Simulation summary

With r2SCAN+rVV10, we obtain for the reaction OH* → O* + H* (ligand's decomposition on a metal; following H2O → OH* + H) on clean W(110) (periodic surface cell, 1.13 nm²) a TS bond length of the O–H bond that is cleaved of 1.12 Å and a lower bound on the imaginary frequency of the transition state of 849 cm⁻¹.
With LC-ωPBE-D3(BJ)/SMD//B3LYP-D4, we obtain for the aqueous cleavage of the Ge-O bond of Ge(OH)F2-OGe(OH)3 (a cluster model of GeO2) by HF2⁻ (3 further explicit waters, etchant at 1 mol/L, associative path) (remark: this method missed its lab check; no saddle was found, so a constrained structure stands in for it) a Gibbs energy of activation Δ‡G for TS1 measured from the isolated reactants (formation of the Ge-O bond, 25 °C) of 14.8 kJ mol⁻¹.
Calculations on the reaction CH3OH* → CH2OH* + H* on Al/Cu-terminated η2-CuAl(001) (axes b < c < a) with rev-vdW-DF2 yield a C–H distance in the transition state, breaking bond of 1.53 Å, a magnitude of the imaginary vibrational wavenumber at the saddle point, slab kept rigid of 1212 cm⁻¹, a q_ads(TS), net Bader charge of -0.70 e and a zero-point energy contribution to the forward activation barrier of -0.19 eV.
Calculations on an In atom (bonded to 7 O at 2.09 to 2.35 Å) in amorphous In-Ga-O with In:Ga = 3:1 (pristine, quenched model 6) with r2SCAN with semicore states (remark: such values missed their lab check, which had only other elements; a learned potential made the glass) yield a C_Q(¹¹⁵In) of -202 MHz.
Calculations on the aqueous oxidation of the Si-Ge bond of Si(GeH3)(OH)2-GeH3 (a cluster model of SiGe) by HO2⁻ (no further explicit waters, etchant at 1 mol/L, multistep oxidation) with r2SCAN-D4/SMD//B3LYP-D4 (remark: this method missed its lab check; with so few waters the separated reactants lie too high, so the etchant seems too reactive) yield a relative Gibbs energy of the pre-reactive complex (25 °C, separated reactants as zero) of -41.7 kJ mol⁻¹, a Gibbs energy of activation for TS1 measured from the separated reactants (Si-O formation and H transfer, 25 °C) of -5.0 kJ mol⁻¹, a Gibbs energy of the addition intermediate at 25 °C measured from the isolated reactants of -55.7 kJ mol⁻¹, a Gibbs free energy of TS2 (Ge–O bond formation, Si–Ge and O–O bond cleavage, H transfer) relative to the separated reactants at 25 °C of -61.8 kJ mol⁻¹ and a Gibbs energy ΔG of the post-reactive complex relative to the reactants at infinite separation (25 °C) of -498.7 kJ mol⁻¹.
With LAK ΔSCF on r2SCAN geometries, we obtain for a Zn atom (neighbours O at 1.91, 1.93, 1.93 and 2.04 Å; nearest metal In at 2.76 Å) in amorphous In-Zn-O with In:Zn = 5:1 (pristine, quenched model 4) (remark: not checked against measurements; a learned potential made the glass) a Zn 2p core-level binding energy shift relative to the Zn average in the defect-free film of -0.04 eV.
With transition-state theory on r2SCAN+rVV10, we obtain for the reaction Si-CH3 + CH3OH → Si-OCH3 + CH4 of one molecule with one Si-CH3 bond in Si₄₀C₄₄H₆₀ model of a-SiC:H at 42 at% H (reacting bond Si–C, d = 1.87 Å, one site picked for a low TS, attacked Si: 1 H, 3 C neighbours, leaving C: 3 H, 1 Si neighbours at 107°, 112°, 114° to the bond) (remark: not checked against measurements; the glass is a bond-switching model; no tunnelling or back reaction) a base-10 logarithm of the ZPE-inclusive rate prefactor in s⁻¹ at 25 °C of 14.7, an intrinsic rate constant at 400 °C with the molecule in place at the bond (log10 of the value in s⁻¹) of 0.2, a base-10 logarithm of the per-bond reaction rate in s⁻¹ under equilibrium with the gas phase (p = 1 bar, T = 400 °C) of -8.2, a base-10 logarithm of the ZPE-inclusive rate prefactor in s⁻¹ at 400 °C of 13.5, an intrinsic rate constant at 900 °C with the molecule in place at the bond (log10 of the value in s⁻¹) of 5.5 and a base-10 logarithm of the per-bond reaction rate in s⁻¹ under equilibrium with the gas phase (p = 1 bar, T = 900 °C) of -2.8.
With RPBE on r2SCAN geometries, we obtain for vacancy-mediated Ta diffusion in cubic IrAl in Pm-3m (on the Ir sublattice, in a pair with one Ir vacancy) (remark: not checked against measurements; an upper bound; activation energies built on it missed their lab check) a 3D migration barrier of 4.34 eV and an energy of the highest solute–vacancy exchange transition state above the lowest-energy solute–vacancy pair of 2.72 eV.
With HSE06-D3(BJ)//r2SCAN+rVV10, we obtain for the ligand transfer F* + Si(CH3)3(NMe2) → NMe2* + SiF(CH3)3, which hands NMe2 to a top Ga atom (originally bonded to 3 F and 2 O) on fluorinated β-Ga₂O₃(010) with 11.6 F/nm² (1.37 nm^2 surface supercell) (remark: not checked against measurements; includes a rearrangement after desorption; the surface is metastable, as it has a lower form) an E_des of the gaseous product of -0.31 eV.
With r2SCAN meta-GGA, we obtain for (N₂)_i in a-InGaO (In:Ga = 2:1) (relative to N₂ gas with EF at the conduction band minimum, for a void-adjacent site whose q = 0 configuration is N₂ bound end-on to In at 2.45 Å, distal N not metal-bound) (remark: a learned potential made the glass; not checked against measurements; without dispersion; one site in one model) an energy required to form the defect in charge state 0 of 0.76 eV.
With RPBE//r2SCAN+rVV10, we obtain for the reaction O-SnMe3* + H2O → O-SnMe2(OH)* + CH4 (co-reactant's ligand exchange; following O-H* + SnMe4 → O-SnMe3* + CH4; the grafted Sn is bonded to one O of the surface) on hydroxylated bixbyite In₂O₃(111) with 3.4 bridging OH/nm² (periodic surface cell, 1.78 nm²) (remark: not checked against measurements) an adsorption energy before reaction (negative if bound) of -0.43 eV, an energy of reaction between isolated reactants and isolated products of -0.71 eV, a reaction energy at the most stable site found, from separated reactants to separated products of -0.93 eV, an E(adsorbed products) − E(separated reactants), before desorption of -0.57 eV and a product desorption energy of -0.14 eV.
With r2SCAN on r2SCAN+rVV10 geometries, we obtain for a C atom (in CO; bonded to O, and to Al of the surface) of the adsorbed product of the step Ni(CO)4 → Ni(CO)3* + CO* on bare Al(111) (coverage 0.91 per nm²) (remark: the product may have lower forms) a Bader charge on C in the ground state of 0.60 e, a Bader charge of C with the core hole (hole charge included) of -0.06 e and a ΔN_Bader of the adsorbate (core-hole state minus ground state, overestimates charge transfer) of 1.11.
With harmonic transition-state theory on RPBE//rev-vdW-DF2, we obtain for SiH₃CH₃* splitting into CH₃* and SiH₃* on the (112) facet of tetragonal MoSi₂, Si-terminated, with 16.9 F per nm² preadsorbed (cell cross-section 1.24 nm^2) (remark: the surface itself rearranges; the layer has a lower arrangement that the search missed; the layer rearranges into a higher form than its reference, and a lower one may exist; may include a further rebuilding of the surface; the reactant is unbound in this method, so this means little) a log10 of the rate constant of the forward reaction in s⁻¹ at 200 °C of -36.9, a log10 of the rate constant of the forward reaction in s⁻¹ at 300 °C of -28.7 and a log10 of the rate constant of the forward reaction in s⁻¹ at 400 °C of -22.9.
Calculations on substitutional S complexed with substitutional Sn in Ge (most favourable atomic arrangement for each defect charge) with HSE06 hybrid DFT yield a formation energy relative to the unstrained crystal at -1.5% hydrostatic volume strain, charge +2, Fermi energy at the valence band edge of 92 meV, a formation energy relative to the unstrained crystal at +1.5% hydrostatic volume strain, charge +2, Fermi energy at the valence band edge of -90 meV, a ΔEf at -2% biaxial strain in the (001) plane, lowest-energy defect orientation, q = +2, EF = E_VBM of 348 meV, a ΔEf at +2% biaxial strain in the (001) plane, lowest-energy defect orientation, q = +2, EF = E_VBM of 185 meV, a change in defect formation energy at -1% strain under uniaxial stress along [110] for charge state +2, most favorable orientation, Fermi level at the VBM of 170 meV and a change in defect formation energy at +1% strain under uniaxial stress along [110] for charge state +2, most favorable orientation, Fermi level at the VBM of 43 meV.
Calculations on Mg migration by the vacancy mechanism in Ru2Al3 in I4/mmm (on Ru's site, paired with a vacancy of Ru, rich limits set by the pure elements or spontaneous vacancies, ignoring other compounds) with RPBE on r2SCAN geometries (remark: the same calculation in r2SCAN missed its lab check; an upper bound; diffusion in real samples may be far faster) yield an activation energy of diffusion with equilibrium vacancies, Ru-rich of 4.93 eV and an activation energy of diffusion with equilibrium vacancies, Al-rich of 3.25 eV.
Calculations on wurtzite ZnS with Mg on 41.7% of the cation sites (stress-free, one quasi-random Zn28Mg20S48 cell, uniform polarization reversal through the layered hexagonal structure) with r2SCAN+rVV10 (remark: not checked against measurements) yield a switching barrier Eb of 228.7 meV per formula unit and an energy of the polarization-reversed state with respect to the starting state, for a fixed dopant arrangement of -0.1 meV per formula unit.
With RPBE on rescaled r2SCAN geometries, we obtain for vacancy-trapped bromine in cubic Cu in Fm-3m (remark: not checked against measurements; the small cell strains the interstitial, raising its energy) a base-10 logarithm of the number of vacancies per host atom needed to bind half of the bromine atoms at 100 °C of -51.2, a base-10 logarithm of the number of vacancies per host atom needed to bind half of the bromine atoms at 400 °C of -27.9 and a base-10 logarithm of the number of vacancies per host atom needed to bind half of the bromine atoms at 800 °C of -17.2.
With r2SCAN ΔSCF on r2SCAN+rVV10 geometries, we obtain for a Si atom (in ClH2Si; bonded to 2 H and Cl, and to Au of the surface) of the adsorbed product of the step SiH2Cl2 → SiH2Cl* + Cl* on clean Au(111) surface (adsorbed at a surface density of 0.86 × 10¹⁴ per cm²) (remark: its lab check passed, but had no case like this; the real surface's full reconstruction is left out; the product may have lower forms) a Si 2p3/2 binding energy (referenced to the Fermi level, calibrated to one measured line) of 100.05 eV.
With PBEsol on rescaled r2SCAN geometries, we obtain for one He atom captured by the N monovacancy in tetragonal Ti₂N in P4₂/mnm (4 Ti neighboring He, counting the cost of forming the N vacancy, chemical potentials from gas-phase He and elemental N) (remark: not checked against measurements) an E_sol (no ZPE) of 7.22 eV and a solution energy with zero-point vibrational energy (ZPVE) evaluated at the r2SCAN level of 7.30 eV.
Calculations on SiH₃Cl adsorbate on the Si-terminated (011) surface of IrSi (axis setting b < a < c) precovered with 19.1 Ir atoms per nm² (cell cross-section 1.57 nm^2) with r2SCAN+rVV10//rev-vdW-DF2 (remark: the same calculation in rev-vdW-DF2 missed its lab check on clean surfaces; it may split as it lands) yield a binding energy to the surface (negative if bound) of -0.76 eV.
Calculations on Co on La's site in hexagonal La2O3 in P-3m1 (net spin 3 μB at charge -1 and 2 μB at charge -2, in a metastable form at charge -1) with HISS (remark: it has rearranged away from the named sites; such values missed their lab check) yield a vertical PL energy, conduction band electron captured by the defect at q = -1 of 0.30 eV and a vertical optical transition energy for electron ionization at q = -2 of 2.91 eV.
Calculations on SrZrO₃ (perovskite, 8 f.u.) with Y-for-Zr substitution (×2) and O vacancy (×1) (most favorable arrangement found, cell and ions relaxed, space group Pm, pseudo-cubic axes with a ≤ b ≤ c, monodomain fixed-strain response at 0 K) with DFT (PBEsol) (remark: not checked against measurements; the cell is polar, so this may be a frozen ferroelectric's response) yield a dielectric constant along a between fields of ±1 MV/cm of 44.1, an induced dipole moment per unit volume along a at 1 MV/cm of 3.82 μC cm⁻² and a stored energy density at 1 MV/cm along a of 1.90 J/cm³.
With HSE06 on r2SCAN geometries, we obtain for an In atom (bonded to 5 O; to 6 O without the defect; 2.13 Å from the defect) at an O vacancy (charge +2; the missing O was bonded to 3 In; nearest metals In at 2.1 Å, In at 2.2 Å, In at 2.4 Å, Ga at 3.2 Å and In at 3.3 Å) in InGaZnO₄ with an amorphous structure (remark: such values missed their lab check, which had only other elements; a learned potential made the glass) a C_Q(¹¹⁵In) of -183 MHz.
With r2SCAN meta-GGA, we obtain for a free-standing [010] nanowire (d = 0.49 nm) of orthorhombic Cu₃Al in Pmmn (8-atom periodic unit of composition Al₂Cu₆, a shorter than b, T = 300 K, axial transport) (remark: not checked against measurements; magnetic here, unlike the bulk, perhaps spuriously; another spin state competes) a G_ball of 2.00 G₀, a ballistic electrical conductance divided by cross-section area of 0.826 ×10¹⁵ S/m², an area-normalized ballistic conductance relative to bulk of 0.876, a conductivity normalised by its bulk value at the same constant τ of 1.09 and a majority-spin fraction of the ballistic conductance of 25 %.
With binary-encounter-Bethe (BEB) theory on Hartree-Fock orbitals with an ωB97M-V threshold, we obtain for gaseous BiCl2 (name: bismuth dichloride) (remark: this method missed its lab check) a maximum total electron ionization cross section σ_max of 10.9 Å².
With RPBE//rev-vdW-DF2, we obtain for CO on ZrSi₂(021) (axes c < a < b), Si termination (remark: the same calculation in rev-vdW-DF2 missed its lab check) a binding energy to the surface (negative if bound) of -0.70 eV and a reaction energy to form it from the gases CH₄, H₂O and H₂ of 2.02 eV.
With r2SCAN+rVV10, we obtain for the etch step *Hf + *OH + HCl(g) → *Hf-Cl + H2O(g) (HCl turning OH into H2O) on amorphous HfO₂ with a surface OH concentration of 6.7 × 10¹⁴ cm⁻² (1.19 nm^2 surface supercell) (remark: not checked against measurements; a barrierless path may exist; a higher saddle may lie on the way; a lower path may exist; one patch of a glass that a learned potential made; the saddle covers only a later part of the step; the saddle covers only part of the step) an ETS − E_products(ads) of 0.10 eV.
With HISS, we obtain for missing O atom with S added, near the boundary of amorphous HfO₂ on amorphous In₂O₃ (z = 0.0 Å into amorphous HfO₂, with z = 0 at interface 1) (remark: one site in one model; one charge is only metastable; the glass itself may hold the carrier; the defect moves or rebonds away from this site; includes a wider rearrangement of the stack; an unsure charge correction; its depth differs with its charge; the same calculation in HSE06 missed its lab check) a (+6/+5) charge transition level above the VBM of amorphous In₂O₃ of 3.61 eV and a (+4/+3) charge transition level above the VBM of amorphous In₂O₃ of 3.82 eV.
Calculations on the reaction chd* → cyclo[CH2CHCHCHCHCH]* + H* on Ir(111) precovered with 1.9 (Cp) per nm² (1.61 nm² cell, chd: 1,3-cyclohexadiene) with rev-vdW-DF2 (remark: this method missed its lab check on clean surfaces' barriers; the layer has a lower arrangement that the search missed; the clean surface's cell may differ in width) yield an ETS(covered) − ETS(clean), both relative to the gas phase of 0.54 eV.
With ωB97X-D3(BJ), we obtain for an intermediate of the gas-phase ligand exchange Co(Me-amd)2 + Al(CH3)3 → Co(Me-amd)(CH3) + Al(Me-amd)(CH3)2 (quartet, with both the old and the new bonds; Me-amd: N,N'-dimethylacetamidinate) a total spin population on the atoms of the first reactant of 2.88.
Calculations on atomic F adsorbed on Al-terminated Al3Ti(110) precovered with 10.7 C per nm² (1.4 nm² cell) with r2SCAN+rVV10//rev-vdW-DF2 (remark: the same calculation in rev-vdW-DF2 missed its lab check on clean surfaces; the surface itself rearranges; the layer rearranges into a lower form than its reference; the layer has a lower arrangement that the search missed; may include a further rebuilding of the surface) yield a binding energy to the surface (negative if bound) of -6.40 eV.
Calculations on Cu(dmap)2 adsorbed on Al-terminated θ-CuAl2(001) precovered with 2.7 C2H5 per nm² (1.83 nm² cell, dmap: 1-dimethylamino-2-propoxide) with r2SCAN+rVV10//rev-vdW-DF2 (remark: the same calculation in rev-vdW-DF2 missed its lab check on clean surfaces; the surface itself rearranges; an adsorbed state may be short-lived) yield a binding energy to the surface (negative if bound) of -5.12 eV.